With r2SCAN meta-GGA, we obtain for tetragonal CaCuZn<sub>6</sub> [P4/mmm] a permittivity at 633 nm (ε1) of -22 and a permittivity at 633 nm (ε2) of 9.6. Calculations on orthorhombic CaRhZn [Imma] with r2SCAN meta-GGA yield a permittivity at 633 nm (ε1) of -6.8 and a permittivity at 633 nm (ε2) of 16. Calculations on orthorhombic La<sub>3</sub>Mg<sub>3</sub>Al<sub>8</sub> [Immm] with r2SCAN meta-GGA yield a permittivity at 633 nm (ε1) of -1.5 and a permittivity at 633 nm (ε2) of 28. With r2SCAN meta-GGA, we obtain for TaNbGaB [P-3m1] a permittivity at 633 nm (ε1) of 6.5 and a permittivity at 633 nm (ε2) of 18. With r2SCAN meta-GGA, we obtain for monoclinic Sc<sub>4</sub>CNS<sub>2</sub> [P2/m] a permittivity at 633 nm (ε1) of 8.5 and a permittivity at 633 nm (ε2) of 1.9. Calculations on hexagonal Mg<sub>2</sub>InN [P6<sub>3</sub>/mmc] with r2SCAN meta-GGA yield a permittivity at 633 nm (ε1) of -7.2 and a permittivity at 633 nm (ε2) of 3.8. Calculations on orthorhombic Y<sub>5</sub>Ge<sub>2</sub>Bi<sub>2</sub> [Cmce] with r2SCAN+rVV10 yield a permittivity at 633 nm (ε1) of 6.5 and a permittivity at 633 nm (ε2) of 16. With r2SCAN meta-GGA, we obtain for monoclinic Ca<sub>3</sub>Ir<sub>2</sub>As<sub>4</sub> [C2/m] a permittivity at 633 nm (ε1) of 0.51 and a permittivity at 633 nm (ε2) of 13. Calculations on SrIr3Cu2 [P6/mmm] with r2SCAN meta-GGA yield a permittivity at 633 nm (ε1) of -8.6 and a permittivity at 633 nm (ε2) of 24. Calculations on tetragonal NiRhZnGe [I-4m2] with r2SCAN meta-GGA yield a permittivity at 633 nm (ε1) of 1.3 and a permittivity at 633 nm (ε2) of 15. Calculations on tetragonal Cu<sub>2</sub>As [P4/nmm] with r2SCAN meta-GGA yield a permittivity at 633 nm (ε1) of -0.98 and a permittivity at 633 nm (ε2) of 6.3. Calculations on hexagonal MgRh<sub>2</sub> [P6<sub>3</sub>/mmc] with r2SCAN meta-GGA yield a permittivity at 633 nm (ε1) of -6.1 and a permittivity at 633 nm (ε2) of 22. With r2SCAN meta-GGA, we obtain for hexagonal Ta<sub>2</sub>V<sub>3</sub>Ge [P6<sub>3</sub>/mmc] a permittivity at 633 nm (ε1) of -2.9 and a permittivity at 633 nm (ε2) of 28. With r2SCAN+rVV10, we obtain for rhombohedral GaSbTe<sub>2</sub> [R-3m] a permittivity at 633 nm (ε1) of -25 and a permittivity at 633 nm (ε2) of 24. Calculations on Pd4Ag3Al [I4/mmm] with r2SCAN meta-GGA yield a permittivity at 633 nm (ε1) of -6.0 and a permittivity at 633 nm (ε2) of 18. Calculations on Ta2Ni7 [C2/m] with r2SCAN meta-GGA yield a permittivity at 633 nm (ε1) of -5.1 and a permittivity at 633 nm (ε2) of 27.